{"compound": "cubic TcSi", "space_group": "No. 198", "method": "r2SCAN", "ε″ (interband, 0.5 eV)": 32, "ε″ (interband, 0.75 eV)": 48, "ε″ (interband, 1 eV)": 50, "ε″ (interband, 1.25 eV)": 16, "ε″ (interband, 1.5 eV)": 13, "ε″ (interband, 2 eV)": 19}
{"compound": "LiTlThS3", "space_group": "Cmcm", "method": "r2SCAN+rVV10", "formation energy from the elements [eV/atom]": -1.61}
{"compound": "EuGe3I8", "space_group": "P3m1", "method": "r2SCAN+rVV10", "magnitude of the Eu spin magnetic moment with spin-orbit coupling [Bohr magnetons]": 6.88, "net spin moment with SOC [μB per formula unit]": 6.98}
{"compound": "SrMg2Zn2In2", "space_group": "R-3m", "method": "r2SCAN", "electric field gradient (EFG) Vzz at strontium nuclei [×10²¹ V/m²]": -0.44, "ηQ(Sr)": 0.00, "Sr NQCC (absolute value) [MHz]": 3.21, "highest Sr NQR frequency [MHz]": 0.535, "electric field gradient (EFG) Vzz at magnesium nuclei [×10²¹ V/m²]": -0.05, "ηQ(Mg)": 0.00}
{"compound": "monoclinic NaLi3ZnTeO6", "space_group": "No. 5", "method": "HSE06", "calculated VBM–CBM gap [eV]": 4.66}
{"compound": "tetragonal TaVW6", "space_group": "No. 123", "method": "r2SCAN", "unscreened Drude plasma frequency ħω_p [eV]": 6.82, "energy of the lowest-lying plasmon [eV]": 15.71, "plasmonic FOM (−Re ε/Im ε) at 633 nm": 0.07, "solar absorptance of an opaque sample [%]": 37, "VLT (10 nm film) [%]": 20, "energy width ΔE of the hyperbolic window [eV]": 0.00}
{"compound": "hexagonal Tm6FeSb2", "space_group": "No. 189", "method": "r2SCAN+rVV10", "density of states at the Fermi level [per eV per atom]": 0.59}
{"compound": "tetragonal Ti2Fe2IrPtGa2", "space_group": "No. 115", "method": "r2SCAN", "bulk modulus [GPa]": 180}